First-principles data

## surface reaction CH3OH(ads) → CH3(ads) + OH(ads) on C2H5-covered Ru(10-15) (5.9 C2H5 per nm²), 1.35 nm² cell
rev-vdW-DF2 results
remark: the layer has a lower arrangement that the search missed; the search may have missed a lower arrangement of the layer
C-O distance in the transition state (breaking bond): 1.95 Å
magnitude of the transition state's imaginary frequency (rigid slab): 584 cm-1
net Bader charge on the adsorbate in the transition state: -0.30 e
zero-point correction to the forward barrier: -0.12 eV